MoCl4* dissociation into MoCl3* and Cl* on the Si-terminated (112) surface of tetragonal MoSi2 with 7.3 preadsorbed H atoms per nm² (simulation cell of 1.24 nm² in the surface plane) was studied in r2SCAN+rVV10//rev-vdW-DF2 (remark: the same calculation in rev-vdW-DF2 missed its lab check on clean surfaces' barriers; the layer rearranges into a higher form than its reference, and a lower one may exist), where its transition-state energy relative to the adsorbed reactant equals 0.27 eV, its transition-state energy relative to the gas-phase reactant equals -1.84 eV and its transition-state energy relative to that on the clean surface, both referenced to the gas phase equals 0.85 eV.
Within DFT (LDA), a NaCl-type MgO–ZnO superlattice with (111) orientation (2/1 cation-layer stacking, stress-free) (remark: not checked against measurements) is found to have an E − [0.667 E(rs-MgO) + 0.333 E(wz-ZnO)] of 68.3 meV per formula unit.
Within binary-encounter-Bethe (BEB) theory on G0W0 levels//ωB97X-D3(BJ), gaseous ZrCpH2 (name: (cyclopentadienyl)dihydridozirconium) (remark: not checked against measurements) is found to have a total electron-impact ionization cross section at 50 eV of 18.0 Å², a total electron-impact ionization cross section at 70 eV of 18.5 Å², a total electron-impact ionization cross section at 100 eV of 17.6 Å², a total electron-impact ionization cross section at 200 eV of 13.6 Å², a total electron-impact ionization cross section at 500 eV of 7.83 Å² and a total electron-impact ionization cross section at 1000 eV of 4.72 Å².
Mg on Hf's site next to Sc on Hf's site in monoclinic HfO2 in P21/c (charge 0, spin 1/2, about C1 symmetry, nucleus: Sc with 7 O at 2.10 to 2.28 Å, part of the defect, 2.28 Å from the atom with the most spin) was studied in hybrid DFT (HSE06), where its Voronoi spin population of the atom equals -0.004 electrons and its integrated d spin density inside the atomic PAW sphere equals -0.004 electrons.
A Zn atom (bonded to 5 O at 2.00 to 2.13 Å) in gallium zinc oxide (amorphous, 1 Ga per 1 Zn) (pristine structure from quench run 5) was studied in LAK on r2SCAN geometries (remark: such values missed their lab check; a learned potential made the glass), where its ⁶⁷Zn C_Q equals 25.5 MHz.
The reaction 1/2 F2(g) → F(surface) on F-covered Si(111) at 19.5 F atoms/nm², starting from the clean (2×2) reconstruction with adatoms and rest atoms (lateral cell area of 1.53 nm²) was studied in RPBE//r2SCAN+rVV10 (remark: r2SCAN+rVV10 missed its lab check on metals; a rebuilt layer, which a real surface needn't reach), where its integral reaction energy at this coverage, averaged from zero coverage equals -3.90 eV and its interval-averaged reaction energy (coverage from 15.6/nm² to the current coverage) equals -3.53 eV.
Within DD-PBE0 on HSE06 geometries, the H_i–Nb_Zr complex in monoclinic ZrO2 (charge -1, spin 1/2, about C1 symmetry, nucleus: Zr with 7 O at 2.07 to 2.27 Å, 3.53 Å from the atom with the most spin) (remark: not checked against measurements) is found to have a ⁹¹Zr nuclear quadrupole coupling constant (NQCC) of -18.9 MHz.
Within LDA on r2SCAN+rVV10 geometries, the HfN/ZnO/HfN stack in short circuit ((0001)-oriented wurtzite film, N-terminated (111) electrodes) (monodomain ferroelectric 8 cation layers thick, rocksalt-structured HfN strained to be commensurate with it, sharp interfaces) (remark: the same calculation in HSE06 missed its lab check; an electrode reconstructed; sensitive to the k-mesh; carriers spilled into the film in r2SCAN+rVV10, so barriers and fields reflect a pinned band edge, not the interface) is found to have an electron SBH at the interface on the tail side of the polarization vector of -1.29 eV, a conduction-band offset from the electrode Fermi level (P toward the interface) of -0.45 eV, a hole barrier height for polarization directed away from the interface of 2.04 eV and a hole Schottky barrier height with polarization pointing toward the interface of 1.20 eV.